Calculated properties

compound, system, method, distance from Te to C (the nearest C among the neighbors of Te and of its starting site) [Å], stretching force constant between Te and C (the nearest C among the neighbors of Te and of its starting site) [eV/Å²], distance from Te to C (the 2nd nearest C among the neighbors of Te and of its starting site) [Å], stretching force constant between Te and C (the 2nd nearest C among the neighbors of Te and of its starting site) [eV/Å²], distance from Te to C (the 3rd to 4th nearest C among the neighbors of Te and of its starting site) [Å], stretching force constant between Te and C (the 3rd to 4th nearest C among the neighbors of Te and of its starting site) [eV/Å²]
cubic diamond (C), "substitutional tellurium dopant, charge -1, 1 unpaired electron, Te relaxed off the site", r2SCAN, 2.00, 19.2, 2.01, 16.7, 2.03, 16.4